| Crystal | Case | Method | Remark | Result |
|---|---|---|---|---|
| MoSi2-type TaNi₂ | structure optimized with r2SCAN | HSE06 | the lattice has imaginary phonons at 295 K in one or more functionals | product ρλ of resistivity and mean free path (constant mean free path, along a) 12.7 ×10⁻¹⁶ Ω m²; product ρλ of resistivity and mean free path (constant mean free path, along c) 16.6 ×10⁻¹⁶ Ω m²; product ρλ of resistivity and mean free path (constant mean free path, from the conductivity's mean over directions) 13.8 ×10⁻¹⁶ Ω m² |
| amorphous-phase InGaZnO₄ | Ga atom (bonded to 6 O; 3.54 Å from the defect) at an O vacancy holding one H (charge -1; as H on metal; the missing O was bonded to 1 In, 1 Ga and 1 Zn; nearest metals In at 1.5 Å, Ga at 1.6 Å, Ga at 2.6 Å, Ga at 3.5 Å and Ga at 3.6 Å) | LAK on r²SCAN geometries | such values missed their lab check; a learned potential made the glass; the structure isn't a minimum in HSE06; metals trap two of the electrons, and in HSE06 such forms are almost never as stable as charge +1 | quadrupole coupling C_Q of ⁷¹Ga 6.8 MHz |
| Rh(111) whose terrace holds 6.0 Cl atoms per nm² | etch step *RhCl2 + *Cl → RhCl3(g) (the Rh is an adatom, and takes Cl from the terrace), lateral cell area of 0.99 nm² | RPBE//r²SCAN+rVV10 | not checked against measurements; another form of the site takes a further ligand with no barrier; its electronic state is in doubt; r2SCAN+rVV10's magnetism here may be an artefact | activation barrier 0.23 eV; reverse barrier (from the adsorbed products) 0.25 eV |
| the reaction CHCCHC* → CCHCC* + H* on Al/Ir-terminated IrAl(110) | - | r²SCAN+rVV10//rev-vdW-DF2 | not checked against measurements | reaction energy (each species adsorbed separately) 0.39 eV |